Simulation summary

At the DFT-r2SCAN level, BaSiS3 [C2/m] shows a directionally averaged hole effective mass (harmonic mean) of 2.180 m0.

According to DFT-PBEsol, Al6GaP4As3 [R3m, rhombohedral] (biaxially strained by +1.6% in the (0001) plane, cell otherwise fixed) has a directionally averaged hole effective mass (harmonic mean) of 0.276 m0, an E_strain of 6.446 meV atom⁻¹ and an average in-plane normal stress (+ tensile, − compressive) of 2.958 GPa.

At the mBJ level, LaGaN2 [P3121] (-1.2% uniaxial strain along [0001]) shows a directionally averaged hole effective mass (harmonic mean) of 1.481 m0.

According to DFT-r2SCAN, ordered PbS0.75Te0.25 [C2/m, monoclinic] (+1.5% strain along [100], no Poisson relaxation) has a directionally averaged hole effective mass (harmonic mean) of 0.165 m0.